Computed values

r2SCAN meta-GGA gives HfWC2 in Pmm2 (on the lattice of TaWC2) a density of states within about 0.2 eV of the Fermi level of 0.638 states/eV per atom and a mean Fermi velocity of 3.379 10⁵ m/s.